{"compound": "bare Ru(0001)", "system": "reaction Ru(tmm)(CO)3 → Ru(tmm)(CO)2* + CO* (Ru(tmm)(CO)3 = tricarbonyl(trimethylenemethane)ruthenium) at a full inhibitor layer of imidazole (bound by imidazole → C3H3N2* + ½ H2; 4.4 per nm²), 1.57 nm² cell", "method": "r2SCAN+rVV10", "remark": "not checked against measurements; a spectator ligand has slipped on or left its metal; the inhibitors move aside, over an unknown barrier", "ΔE‡ relative to the separated reactants [eV]": 1.90, "activation energy E_a referenced to the adsorbed state [eV]": 2.54, "shift of the transition-state energy by the inhibitor, inhibited less uninhibited surface, each at its best site [eV]": 5.84}
{"compound": "bare Cu(100)", "system": "reaction HfCp(NMe2)3 → C11H22HfN3* + H* (by C-H scission; HfCp(NMe2)3 = (cyclopentadienyl)tris(dimethylamido)hafnium), 1.01 nm² cell", "method": "RPBE//r2SCAN+rVV10", "remark": "r2SCAN+rVV10 missed its lab check on barriers; crowded by its periodic images", "ΔE‡ relative to the separated reactants [eV]": 3.13}
{"compound": "pristine Mo(110)", "system": "reaction MoO2Cl2 → MoOCl2* + O* at a full inhibitor layer of pinacolborane (bound by HBpin → BC6H12O2* + ½ H2; 2.6 per nm²), 1.54 nm² supercell", "method": "r2SCAN+rVV10", "remark": "not checked against measurements; from a constrained structure, not a true saddle; the top may be a constrained point on the way into the layer", "ΔE‡ relative to the separated reactants [eV]": 0.38, "shift of the transition-state energy by the inhibitor, inhibited less uninhibited surface, each at its best site [eV]": 5.54}
{"compound": "disordered RuO2 layer on Ru(0001), with 3.8 OH per nm² (a model of ruthenium's native oxide)", "system": "reaction O-H* + Hf(NMe2)4 → O-Hf(NMe2)3* + HNMe2 (Hf(NMe2)4 = tetrakis(dimethylamido)hafnium) at a full inhibitor layer of acetylacetone (enol) (bound by Hacac + OH* → C5H7O2* + H2O; 2.5 per nm²), 1.57 nm² cell", "method": "optB88-vdW//r2SCAN+rVV10", "remark": "not checked against measurements; its electronic state is in doubt; one patch of a glass that a learned potential made", "ΔE‡ relative to the separated reactants [eV]": -1.32, "activation energy E_a referenced to the adsorbed state [eV]": 0.40, "shift of the transition-state energy by the inhibitor, inhibited less uninhibited surface, each at its best site [eV]": 1.91, "ΔE_rxn (separated reactants → adsorbed products) [eV]": -1.30}